HSE06 predicts that CsIrHF6 (#1) has a largest magnitude of the magnetisation integrated over one Ir-centred atomic sphere of 0.51 Bohr magnetons. HSE06 gives AgNiPdF6 (#102) a largest magnitude of the magnetisation integrated over one Ni-centred atomic sphere of 1.75 Bohr magnetons, a largest magnitude of the magnetisation integrated over one Pd-centred atomic sphere of 1.37 Bohr magnetons and a largest magnitude of the magnetisation integrated over one Ag-centred atomic sphere of 0.59 Bohr magnetons. HSE06 predicts that Cs2CoI4 (Pnma) has a largest magnitude of the magnetisation integrated over one Co-centred atomic sphere of 2.59 Bohr magnetons. HSE06 gives In2Nb6VCl18 (#148) a largest magnitude of the magnetisation integrated over one V-centred atomic sphere of 2.56 Bohr magnetons. HSE06 predicts that Ba3Sr5Cu5Co3O24 (#1) has a largest magnitude of the magnetisation integrated over one Co-centred atomic sphere of 2.76 Bohr magnetons, a largest magnitude of the magnetisation integrated over one Cu-centred atomic sphere of 0.78 Bohr magnetons and a largest magnitude of the magnetisation integrated over one O-centred atomic sphere of 0.65 Bohr magnetons. HSE06 predicts that CuGaCrO4 (#91) has a largest magnitude of the magnetisation integrated over one Cr-centred atomic sphere of 2.45 Bohr magnetons and a largest magnitude of the magnetisation integrated over one Cu-centred atomic sphere of 0.76 Bohr magnetons. HSE06 gives K2MoBr4Cl2 (C2/m) a largest magnitude of the magnetisation integrated over one Mo-centred atomic sphere of 1.39 Bohr magnetons. HSE06 predicts that Sr6YMn(BO3)6 (#2) has a largest magnitude of the magnetisation integrated over one Mn-centred atomic sphere of 3.38 Bohr magnetons.